Simulation summary

Calculations on SrPdIn3 in I4mm with DFT-r2SCAN yield a mass density of 6.95 g/cm³, a decomposition energy (negative if stable) of 27 meV per atom, a cohesive energy per atom of 3.21 eV per atom and a total DOS at the Fermi energy of 0.43 per eV per atom.